First-principles data

ScInO(11-20) slab [No. 166], 10.3 Å slab by MACE-MPA-0 (machine-learned potential) → surface energy 0.8 J/m2
RuOs₃P₂O₁₀ [No. 12] by N12 (remark: doubtful: it includes the strain energy of another functional's geometry) → formation enthalpy -1.0 eV/atom
MgAu₂AgAl₂ [No. 164] by HSE06 (remark: doubtful: it includes the strain energy of another functional's geometry) → formation enthalpy -0.4 eV/atom
Mo₂CrRuN₄(10-10) slab [No. 164], 7.3 Å slab by PBEsol (remark: doubtful) → nearest-neighbor distance averaged over all atoms 2.030 Å, film thickness measured between the outermost atomic centers 5.898 Å, minimum nearest-neighbour distance 1.938 Å